Simulation summary

a mean-field microkinetic model on RPBE//rev-vdW-DF2 (worse than guessing on published processes) run on thermal ALD of NiAl on Al/Ni-terminated NiAl(110) from NiCp(NO), then AlH3(N(CH3)3), doses: 10 Pa for 2 s then 100 Pa for 10 s, with 5 s purges (remark: this model missed its lab check; the model has no sink for the precursor's carbon, so any that stays limits growth; saturation is unsure, as dense layers rebuild the surface; the cycles deposit an excess of the co-reactant's metal, with solid Al2O3 favoured; the co-reactant alone keeps depositing its own metal) finished: net Al GPC at 100 °C = 460000 atoms/nm², net Ni GPC at 100 °C = 0.00 atoms/nm², net Al GPC at 200 °C = 1.2e+07 atoms/nm², net Ni GPC at 200 °C = 0.00 atoms/nm²